Computed values

Calculations on Rb₃TlIn₂O₆ (No. 12) (for T = 600 K) with r2SCAN meta-GGA yield an intragrain lattice thermal conductivity along a for a grain size of 100 nm of 2.2 W/m-K, a b-axis κph within one 100 nm crystallite of 2.1 W/m-K and a single-grain lattice thermal conductivity κl (c axis, 100 nm grain) of 1.6 W/m-K.
Calculations on SrMg₂N₂ (No. 164) (for T = 600 K) with r2SCAN meta-GGA yield an intragrain lattice thermal conductivity along a for a grain size of 100 nm of 4.3 W/m-K, a b-axis κph within one 100 nm crystallite of 4.3 W/m-K and a single-grain lattice thermal conductivity κl (c axis, 100 nm grain) of 2.5 W/m-K.
With r2SCAN meta-GGA, we obtain for IrSe₂F (No. 12) (for T = 600 K) an intragrain lattice thermal conductivity along a for a grain size of 100 nm of 6.3 W/m-K, a b-axis κph within one 100 nm crystallite of 3.1 W/m-K and a single-grain lattice thermal conductivity κl (c axis, 100 nm grain) of 5.1 W/m-K.
Calculations on Y3BiS6 (R-3) (at 600 K) with r²SCAN+rVV10 yield an intragrain lattice thermal conductivity along a for a grain size of 100 nm of 1.2 W/m-K, a b-axis κph within one 100 nm crystallite of 1.2 W/m-K and a single-grain lattice thermal conductivity κl (c axis, 100 nm grain) of 1.2 W/m-K.
Calculations on Cu₂SiTe₃ (No. 9) (for T = 300 K) with r²SCAN+rVV10 yield an intragrain lattice thermal conductivity along a for a grain size of 100 nm of 3.3 W/m-K, a b-axis κph within one 100 nm crystallite of 3.0 W/m-K and a single-grain lattice thermal conductivity κl (c axis, 100 nm grain) of 3.0 W/m-K.
With r²SCAN+rVV10, we obtain for BaInP (No. 62) (for T = 600 K) an intragrain lattice thermal conductivity along a for a grain size of 100 nm of 1.0 W/m-K, a b-axis κph within one 100 nm crystallite of 1.5 W/m-K and a single-grain lattice thermal conductivity κl (c axis, 100 nm grain) of 1.1 W/m-K.
With r²SCAN+U, we obtain for Fe₃(PO₄)₂(OH)₂ (No. 14) (for T = 600 K) an intragrain lattice thermal conductivity along a for a grain size of 100 nm of 2.1 W/m-K, a b-axis κph within one 100 nm crystallite of 2.0 W/m-K and a single-grain lattice thermal conductivity κl (c axis, 100 nm grain) of 1.5 W/m-K.
Calculations on CuMgO₂ (No. 67) (for T = 600 K) with r2SCAN meta-GGA yield an intragrain lattice thermal conductivity along a for a grain size of 100 nm of 6.6 W/m-K, a b-axis κph within one 100 nm crystallite of 6.3 W/m-K and a single-grain lattice thermal conductivity κl (c axis, 100 nm grain) of 5.5 W/m-K.
Calculations on CsEr6CI12 (R-3) (at 300 K) with r²SCAN+rVV10 yield an intragrain lattice thermal conductivity along a for a grain size of 100 nm of 0.39 W/m-K, a b-axis κph within one 100 nm crystallite of 0.39 W/m-K and a single-grain lattice thermal conductivity κl (c axis, 100 nm grain) of 0.49 W/m-K.
Calculations on La₂O₂Te (No. 139) (for T = 600 K) with r2SCAN meta-GGA yield an intragrain lattice thermal conductivity along a for a grain size of 100 nm of 3.7 W/m-K, a b-axis κph within one 100 nm crystallite of 3.7 W/m-K and a single-grain lattice thermal conductivity κl (c axis, 100 nm grain) of 1.4 W/m-K.
With r²SCAN+U, we obtain for Fe₂O(PO₄) (No. 15) (for T = 600 K) an intragrain lattice thermal conductivity along a for a grain size of 100 nm of 2.6 W/m-K, a b-axis κph within one 100 nm crystallite of 2.5 W/m-K and a single-grain lattice thermal conductivity κl (c axis, 100 nm grain) of 2.0 W/m-K.
Calculations on LaAg₂O₄ (No. 15) (for T = 300 K) with r2SCAN meta-GGA yield an intragrain lattice thermal conductivity along a for a grain size of 100 nm of 6.4 W/m-K, a b-axis κph within one 100 nm crystallite of 6.4 W/m-K and a single-grain lattice thermal conductivity κl (c axis, 100 nm grain) of 6.3 W/m-K.
Calculations on As₂P (No. 12) (for T = 600 K) with r²SCAN+rVV10 yield an intragrain lattice thermal conductivity along a for a grain size of 100 nm of 0.99 W/m-K, a b-axis κph within one 100 nm crystallite of 8.9 W/m-K and a single-grain lattice thermal conductivity κl (c axis, 100 nm grain) of 1.2 W/m-K.
Calculations on Ru2Ge3 (Pbcn) (at 300 K) with r2SCAN meta-GGA yield an intragrain lattice thermal conductivity along a for a grain size of 100 nm of 1.9 W/m-K, a b-axis κph within one 100 nm crystallite of 1.9 W/m-K and a single-grain lattice thermal conductivity κl (c axis, 100 nm grain) of 2.4 W/m-K.
With r²SCAN+rVV10, we obtain for Cu₂InAlTe₄ (No. 121) (for T = 600 K) an intragrain lattice thermal conductivity along a for a grain size of 100 nm of 2.2 W/m-K, a b-axis κph within one 100 nm crystallite of 2.2 W/m-K and a single-grain lattice thermal conductivity κl (c axis, 100 nm grain) of 1.7 W/m-K.
Calculations on Rb₂Th₂S₅ (No. 64) (for T = 300 K) with r²SCAN+rVV10 yield an intragrain lattice thermal conductivity along a for a grain size of 100 nm of 0.65 W/m-K, a b-axis κph within one 100 nm crystallite of 1.5 W/m-K and a single-grain lattice thermal conductivity κl (c axis, 100 nm grain) of 1.6 W/m-K.
With r2SCAN meta-GGA, we obtain for Ca₃ZnON₂ (No. 123) (for T = 600 K) an intragrain lattice thermal conductivity along a for a grain size of 100 nm of 3.3 W/m-K, a b-axis κph within one 100 nm crystallite of 3.3 W/m-K and a single-grain lattice thermal conductivity κl (c axis, 100 nm grain) of 3.8 W/m-K.
Calculations on FeSiP₃O₁₁ (No. 167) (for T = 600 K) with r²SCAN+U yield an intragrain lattice thermal conductivity along a for a grain size of 100 nm of 2.0 W/m-K, a b-axis κph within one 100 nm crystallite of 2.0 W/m-K and a single-grain lattice thermal conductivity κl (c axis, 100 nm grain) of 2.2 W/m-K.
With r²SCAN+rVV10, we obtain for CuIn₃P₂Te₂ (No. 115) (for T = 300 K) an intragrain lattice thermal conductivity along a for a grain size of 100 nm of 5.9 W/m-K, a b-axis κph within one 100 nm crystallite of 5.9 W/m-K and a single-grain lattice thermal conductivity κl (c axis, 100 nm grain) of 2.9 W/m-K.
With r2SCAN meta-GGA, we obtain for BaGa₂GeS₆ (No. 1) (for T = 600 K) an intragrain lattice thermal conductivity along a for a grain size of 100 nm of 0.50 W/m-K, a b-axis κph within one 100 nm crystallite of 0.52 W/m-K and a single-grain lattice thermal conductivity κl (c axis, 100 nm grain) of 0.49 W/m-K.
With r²SCAN+rVV10, we obtain for CsSmSiS₄ (No. 19) (for T = 600 K) an intragrain lattice thermal conductivity along a for a grain size of 100 nm of 0.50 W/m-K, a b-axis κph within one 100 nm crystallite of 0.73 W/m-K and a single-grain lattice thermal conductivity κl (c axis, 100 nm grain) of 0.29 W/m-K.
With r2SCAN meta-GGA, we obtain for Sr5Ag2O8 (I4/mmm) (at 300 K) an intragrain lattice thermal conductivity along a for a grain size of 100 nm of 3.1 W/m-K, a b-axis κph within one 100 nm crystallite of 3.1 W/m-K and a single-grain lattice thermal conductivity κl (c axis, 100 nm grain) of 3.7 W/m-K.
With r2SCAN meta-GGA, we obtain for LiSrSbS₃ (No. 14) (for T = 300 K) an intragrain lattice thermal conductivity along a for a grain size of 100 nm of 1.3 W/m-K, a b-axis κph within one 100 nm crystallite of 1.0 W/m-K and a single-grain lattice thermal conductivity κl (c axis, 100 nm grain) of 0.97 W/m-K.
Calculations on CsGdZnSe3 (Cmcm) (at 300 K) with r²SCAN+rVV10 yield an intragrain lattice thermal conductivity along a for a grain size of 100 nm of 1.9 W/m-K, a b-axis κph within one 100 nm crystallite of 0.49 W/m-K and a single-grain lattice thermal conductivity κl (c axis, 100 nm grain) of 1.1 W/m-K.
Calculations on calcite-type InBO₃ (No. 167) (for T = 600 K) with r2SCAN meta-GGA yield an intragrain lattice thermal conductivity along a for a grain size of 100 nm of 5.9 W/m-K, a b-axis κph within one 100 nm crystallite of 5.9 W/m-K and a single-grain lattice thermal conductivity κl (c axis, 100 nm grain) of 5.0 W/m-K.
Calculations on Ca₂RhHfO₆ (No. 14) (for T = 600 K) with r2SCAN meta-GGA yield an intragrain lattice thermal conductivity along a for a grain size of 100 nm of 2.3 W/m-K, a b-axis κph within one 100 nm crystallite of 2.3 W/m-K and a single-grain lattice thermal conductivity κl (c axis, 100 nm grain) of 2.4 W/m-K.
Calculations on PtGaO₄ (No. 109) (for T = 300 K) with r2SCAN meta-GGA yield an intragrain lattice thermal conductivity along a for a grain size of 100 nm of 12 W/m-K, a b-axis κph within one 100 nm crystallite of 12 W/m-K and a single-grain lattice thermal conductivity κl (c axis, 100 nm grain) of 14 W/m-K.
Calculations on CsK₂AuO₂ (No. 62) (for T = 300 K) with r2SCAN meta-GGA yield an intragrain lattice thermal conductivity along a for a grain size of 100 nm of 0.77 W/m-K, a b-axis κph within one 100 nm crystallite of 0.75 W/m-K and a single-grain lattice thermal conductivity κl (c axis, 100 nm grain) of 0.75 W/m-K.
Calculations on ZrGeTeSe₃ (No. 36) (for T = 600 K) with r²SCAN+rVV10 yield an intragrain lattice thermal conductivity along a for a grain size of 100 nm of 3.7 W/m-K, a b-axis κph within one 100 nm crystallite of 0.37 W/m-K and a single-grain lattice thermal conductivity κl (c axis, 100 nm grain) of 1.1 W/m-K.
Calculations on Ba2SrS3 (P-3m1) (at 600 K) with r²SCAN+rVV10 yield an intragrain lattice thermal conductivity along a for a grain size of 100 nm of 1.7 W/m-K, a b-axis κph within one 100 nm crystallite of 1.7 W/m-K and a single-grain lattice thermal conductivity κl (c axis, 100 nm grain) of 1.6 W/m-K.
Calculations on Mn2SnS6 (C2/m) (at 600 K) with r²SCAN+rVV10 yield an intragrain lattice thermal conductivity along a for a grain size of 100 nm of 1.5 W/m-K, a b-axis κph within one 100 nm crystallite of 8.4 W/m-K and a single-grain lattice thermal conductivity κl (c axis, 100 nm grain) of 2.7 W/m-K.
Calculations on Mg₂HgCdS₄ (No. 121) (for T = 300 K) with r2SCAN meta-GGA yield an intragrain lattice thermal conductivity along a for a grain size of 100 nm of 3.3 W/m-K, a b-axis κph within one 100 nm crystallite of 3.3 W/m-K and a single-grain lattice thermal conductivity κl (c axis, 100 nm grain) of 1.0 W/m-K.